DFT results

At the r2SCAN molecular dynamics level, one impact of a neutral 50 eV Ar atom on hydroxylated monoclinic HfO2(-111), with 2.3 terminal OH, 2.3 bridging OH and 2.3 H2O per nm² (normal incidence, b(H) = 1.16 Å and b(O) = 1.18 Å, with H 0.2 Å above and O 0.3 Å below the top, T_s = 0 K) (remark: not checked against measurements; one trajectory, not a mean) shows an outgoing angle of the reflected argon atom with respect to the surface normal of 33 ° and a scattering angle of reflected Ar relative to the incident direction of 147 °.